First-principles data

| compound | symmetry | system | theory | density of states within about 0.4 eV of the Fermi level [states/eV per atom] |
|---|---|---|---|---|
| hexagonal Nb1 Te4 W1 | P-6m2 | point defect V_W^×, 24 atoms per supercell | rev-vdW-DF2 | 0.727 |
| TiHfCN | R3m, No. 160 | - | RPBE | 0.287 |